r2SCAN run on Ag3 Au1 Bi4 Cs8 [C2/m] finished: Au–neighbour distance averaged over the 2 closest atoms = 2.760 Å, Ag–neighbour distance averaged over the 2 closest atoms = 2.772 Å
HSE06 run on Ag1 Au3 Ca2 Ge2 S4 Se4 [P2] finished: Au–neighbour distance averaged over the 2 closest atoms = 2.358 Å, Ag–neighbour distance averaged over the 2 closest atoms = 2.509 Å